DFT results

SrMgGa (C2/m) was studied in r2SCAN, where its reflectance (λ = 450 nm) equals 56 %, its reflectance (λ = 550 nm) equals 58 %, its reflectance (λ = 633 nm) equals 59 % and its reflectance (λ = 650 nm) equals 59 %.